Simulation summary

| Formula | Symmetry | Theory | Remark | Result |
|---|---|---|---|---|
| Zr5In4 | P4/mmm | DFT-r2SCAN | the magnetic order is undecided | net magnetization 0.14 μ_B/atom |
| CaV7O8 | C2/m | r²SCAN+U | - | volume per atom 10.5 Å³ per atom |
| ZrSi2-type HfSi2 | - | DFT-PBEsol | - | G 102 GPa; E 247 GPa |
| HgPt4Te3 | Pm | r²SCAN-L | - | net magnetization 0.00 μ_B/atom |